Compound; Symmetry; Case; Theory; Remark; Hole eff. mass (directional harmonic avg.) [m_0]
orthorhombic ordered Cu₂Cd₀.₅Hg₀.₅Cl₄; Amm2; -; r2SCAN+D3(BJ); -; 1.432
CSe2; P42/mnm; at 1 GPa; HSE06+D3; doubtful; 0.727
rhombohedral ordered Mg₀.₆Hg₀.₂Zn₀.₂Se; R3m; -; DFT-PBEsol; -; 0.266
tetragonal Tl₂SeCl₄Br₂; I4/mmm; -1.5% (001) biaxial strain; DFT (LDA); doubtful; 1.218